DFT results

the reaction CH3Br* → CH3* + Br* on N-terminated ε-TaN(10-11) by r2SCAN+rVV10//rev-vdW-DF2 (remark: the same calculation in rev-vdW-DF2 missed its lab check) => forward activation barrier from the adsorbed reactant 0.00 eV, TS energy vs. gas-phase reactant -1.39 eV
Al(CH3CH(CH2)CH3)2(CH3CH(CH3)O) adsorbed on Al-terminated Al3Ti(110) by rev-vdW-DF2 (remark: some starts fell apart, so it may be short-lived) => ΔZPE_ads -0.02 eV, Bader charge on the adsorbate (net) -0.65 e, work function shift on adsorption at 1 adsorbate per 1.87 nm² -0.28 eV, highest harmonic wavenumber of the adsorbate 3018 cm-1
polar orthorhombic (Pca21) ZrO2 with Mg on 3.12% of the cation sites and compensating vacancies on 1.56% of the O sites, clamped to the polar phase's (111) plane at +3% biaxial strain, in its own lowest orientation, one quasi-random Zr31MgO63 cell by r2SCAN+rVV10 (remark: the best-oriented polar phase is strongly distorted) => effective coordination of Mg atoms 5.1, mean bond distance of Mg to its bonded neighbours 2.115 Å, effective coordination of Zr atoms 6.4, mean bond distance of Zr to its bonded neighbours 2.149 Å, effective coordination of O atoms 3.3, mean bond distance of O to its bonded neighbours 2.150 Å
β-ZrF4(100) decorated with a single ZrF4 unit, reaction Zr* + 4 F* + 3 Zn(C2H5)2(g) → ZrF(C2H5)3(g) + 3 ZnF(C2H5)(g) at the added Zr atom (originally bonded to 6 F), lateral cell area of 1.54 nm² by RPBE//r2SCAN+rVV10 (remark: r2SCAN+rVV10 missed its lab check on which materials etch) => ΔE_overall per atom removed 3.63 eV